Calculated properties

We ran DFT-PBEsol on TaNbO5 (space group Pm, #6) (uniaxial strain ∥ [001]: -1%) and found that its a-axis length is 3.848 angstrom, its lattice parameter b is 3.854 angstrom, its c lattice constant is 6.705 angstrom, its ρ is 6.110 g/cm^3, its mean NN distance is 1.920 angstrom and its shortest O–X distance (X in the first shell) is 1.867 angstrom.
We ran DFT-PBEsol on PdNi2 (space group P-3m1, #164) (uniaxial strain ∥ [0001]: -1%) and found that its a-axis length is 2.607 angstrom, its c lattice constant is 6.105 angstrom, its ρ is 10.34 g/cm^3, its mean NN distance is 2.468 angstrom, its shortest Pd–X distance (X in the first shell) is 2.596 angstrom and its distance from Pd to its farthest first-shell neighbor is 2.607 angstrom.
We ran DFT-PBE on Ir3Ni3Cd8 (space group C2/m, #12) (+2.4% (010) biaxial strain) and found that its a-axis length is 9.687 angstrom, its lattice parameter b is 4.226 angstrom, its c lattice constant is 13.11 angstrom, its ρ is 10.78 g/cm^3, its mean NN distance is 2.680 angstrom and its shortest Ni–X distance (X in the first shell) is 2.516 angstrom.
We ran r²SCAN+D3(BJ) on TaWS2Se2 (space group P3m1) (+1% biaxial strain in the (0001) plane) and found that its a-axis length is 3.340 angstrom, its c lattice constant is 25.24 angstrom, its ρ is 7.992 g/cm^3, its mean NN distance is 2.497 angstrom, its shortest Se–X distance (X in the first shell) is 2.546 angstrom and its distance from Se to its farthest first-shell neighbor is 2.584 angstrom.